Computed values

r2SCAN meta-GGA run on intermetallic YCoSn (space group #62) finished: relative increase in magnetic moments upon 1% volume expansion = 1.03 %
r2SCAN+rVV10 run on iron germanide (Fe5Ge2) (space group #12) finished: relative increase in magnetic moments upon 1% volume expansion = 0.69 %
r2SCAN meta-GGA run on yttrium manganese boride (YMnB) (space group #129) finished: relative increase in magnetic moments upon 1% volume expansion = 0.74 %
r2SCAN meta-GGA run on sodium chromium sulfide (NaCr2S4) (space group #10) finished: relative increase in magnetic moments upon 1% volume expansion = 0.27 %
r2SCAN meta-GGA run on iron aluminum germanide (Fe4AlGe) (space group #12) finished: relative increase in magnetic moments upon 1% volume expansion = 0.68 %